We ran r2SCAN+D3(BJ) on PbCl4 in C2/c (at 1.5 GPa) (remark: without LO-TO splitting) and found that its highest zone-center phonon frequency is 343 cm⁻¹.

We ran EAM (force field) on Au2Al in Fm-3m and found that its volume is 18.7 Å³ per atom.

We ran SevenNet-l3i5 (machine-learned potential) on cubic TiZr3O in Pm-3m, cubic and found that its volume is 18.1 Å³ per atom.

When tetragonal PtTiCaSrO6 in I-4, tetragonal is calculated with hybrid DFT (HSE06), the volume is 11.6 Å³ per atom.

We ran WC on tetragonal Al2Cu2Ag2ZrHf in P-4m2, tetragonal and found that its density of states within about 0.2 eV of the Fermi level is 0.343 states/eV per atom.

We ran GW (G₀W₀@PBEsol) on B2 cobalt aluminide and found that its theoretical band gap is 0.00 eV. In experiments on it, the band gap is 0 eV (metallic, no gap).

We ran DFT (r2SCAN) on monoclinic Sc2Ba2O5 in C2/m, monoclinic and found that its formation energy is -3.38 eV per atom.

When orthorhombic Nb2CrCN2 in Immm, orthorhombic ((010) biaxial strain, ε = -1.5%) is calculated with DFT (PBEsol), the net magnetic moment is 0.00 μB per atom.

When tetragonal Cd4MgS5 in I-4m2, tetragonal is calculated with DFT (LDA), the theoretical smallest direct gap is 1.193 eV.

We ran PBEsol+SOC on cubic PtMgSi in F-43m, cubic and found that its formation energy is -0.58 eV per atom.

We ran DFT (PBEsol) on tetragonal Co8Pd in I4/mmm, tetragonal ((001) biaxial strain, ε = +1%) and found that its volume is 11.0 Å³ per atom.

When tetragonal In2AuSrGe in I4mm, tetragonal is calculated with DFT (PBEsol), the volume is 24.1 Å³ per atom.